Simulation summary

According to PET-OMat-S (machine-learned potential), ordered CdS0.6Se0.4 (space group #8) has a volume of 27.6 Å³ per atom.
At the HSE level, the ordered Cd0.5Hg0.5Se0.5Te0.5(11-20) surface (space group #160) (thickness t = 6.7 Å) shows a calculated band gap of 1.68 eV.
At the revPBE level, the ordered ZnS0.75Se0.25(11-20) surface (space group #156) (thickness t = 3.8 Å) shows a calculated band gap of 3.31 eV.
At the SevenNet-l3i5 (machine-learned potential) level, the MnAu2(110) surface (space group #139) (thickness t = 4.7 Å) shows a surface energy of 0.78 J/m².
At the rev-vdW-DF2 level, a 2D sheet of ordered GeS0.5Se0.5 (space group #26) (1L nanosheet) shows an electron affinity of 3.48 eV.
At the PBE+rVV10L level, the hexagonal-diamond germanium(11-20) surface (hydrogen-terminated film, 4.0 Å thick) shows an electron affinity of 2.71 eV.
According to vdW-DF-cx, a substitutional B impurity at the C site (BC) in SiCO4 (space group #20) (sublattice concentration 1/4) has a net spin moment of the cell of 0.932 μB and a largest spin moment on one atom of 0.158 μB.
According to r2SCAN+D3(BJ), neutral antisite Zr on the Ti sublattice (ZrTi) in ordered Zr0.5Ti0.5H (space group #47) (pure-element reservoirs, 32-atom supercell) has a defect formation energy of -0.07 eV.
According to RPBE, a neutral Mn vacancy in ilmenite-type MnNiO3 (space group R-3) (40-atom cell, from the pure elements) (remark: doubtful: it includes the strain energy of another functional's geometry) has a defect formation energy of 5.58 eV.
According to GGA-PBEsol, a neutral Cu interstitial in Zr3Si3N8 (space group R3) (28-atom cell, from the pure elements) has a defect formation energy of 3.10 eV.
At the RPBE level, a neutral Zr vacancy (next to 1 C and 5 N) in Zr3CN2 (space group I4/mmm) (30-atom cell, from the pure elements) (remark: doubtful: it includes the strain energy of another functional's geometry) shows a defect formation energy of 3.66 eV.
According to RPBE, VNbO4 (space group #113) has a density of states within about 0.4 eV of the Fermi level of 0.339 states/eV per atom, a spin polarisation near the Fermi level of 88.65 % and a largest spin moment on one atom of 1.624 μB.
At the PET-MAD-S 1.6 (machine-learned potential) level, a substitutional As impurity at the Ge site (AsGe) in WGeSi (space group #107) (sublattice concentration 1/9) shows a substitution energy of 0.27 eV.
At the GGA-PBE level, GeSi2N4 (space group Pm) (remark: doubtful: it includes the strain energy of another functional's geometry) shows an energy of formation of -0.76 eV per atom.
At the rSCAN level, the bismuth antimonide(11-20) surface (space group #160) (thickness t = 6.7 Å) shows an electron affinity of 4.36 eV.
At the SevenNet-l3i5+D3(BJ) (machine-learned potential) level, ordered Ba0.25Sr0.75SnO2 (space group #1) shows an energy of formation of -2.11 eV per atom.
According to r²SCAN, NiCu2 (space group Fm-3m) has a lattice constant a of 5.410 Å.
According to GGA-PBEsol, the neutral Hf vacancy (VHf) (site 2 of 2) in ordered Hf0.5Zr0.5N (space group #164) (36-atom simulation cell) has a density of states within about 0.4 eV of the Fermi level of 0.276 states/eV per atom.
According to PET-OMAD-S (machine-learned potential), a substitutional Ga impurity at the Si site (GaSi) in ordered Ge0.75Si0.25 (space group #31) (sublattice concentration 1/8) has a substitution energy of 0.02 eV.
At the DFT-LDA level, the BaSnS2(010) surface (space group #14) (thickness t = 5.9 Å) shows an electron affinity of 2.18 eV.
At the DFT-LDA level, the ordered GaP0.8As0.2(100) surface (space group #44) (thickness t = 5.9 Å) (remark: doubtful: it includes the strain energy of another functional's geometry) shows a surface energy of 1.00 J/m².
According to r2SCAN+rVV10, a substitutional Fe impurity at the Mo site (FeMo) (next to 6 Te) in ordered MoS0.25Se0.75Te (space group #156) (sublattice concentration 1/16) has a lattice constant a of 3.400 Å, a lattice constant c of 27.05 Å, a mean distance from the doped site to its 6 nearest neighbours of 2.650 Å and a change in volume per atom of -0.201 %.
At the GGA-PBE level, a substitutional Sc impurity at the Ti site (ScTi) in lithium orthotitanate (space group #63) (sublattice concentration 1/4) shows a substitution energy of 2.87 eV.
At the PBE0@PBE level, the (100) surface of In4AlP2As3 (space group C2) (18.7 Å film) shows a calculated band gap of 2.11 eV.
At the PET-OMat-S (machine-learned potential) level, the In2AlSb3(100) surface (space group #119) (thickness t = 9.1 Å) shows a surface energy of 0.40 J/m².
At the GGA-PBE level, the Pb2Si3C5(100) surface (space group #5) (thickness t = 11.2 Å) shows a mean distance to the nearest neighbour of 1.920 Å, a distance between the film's outermost nuclei of 11.94 Å and a shortest distance between two atoms of 1.566 Å.
According to HSE06@PBE, ordered CdSe0.5Te0.5 (space group #156) has a calculated band gap of 0.94 eV.
According to GGA-PBE, a substitutional Ce impurity at the Al site (CeAl) in GaAlO3 (space group #155) (sublattice concentration 1/8) has a net spin moment of the cell of 0.927 μB and a largest spin moment on one atom of 0.869 μB.
According to PBEsol+D3, the β-NaFeO2-type magnesium silicon nitride(100) surface (thickness t = 7.9 Å) has an ionization potential of 4.69 eV.
At the GGA-PBEsol level, ordered Ge0.5Si0.5O2 (space group #4) shows a lattice constant a of 4.999 Å, a lattice constant b of 5.038 Å and a lattice constant c of 7.036 Å.
According to HSE03, the LaAuO2(11-20) surface (space group #166) (thickness t = 3.9 Å) has a calculated smallest direct gap of 4.003 eV.
At the rev-vdW-DF2 level, WMoO6 (space group Pm) (remark: doubtful) shows a mean electron mass of 0.74 electron masses.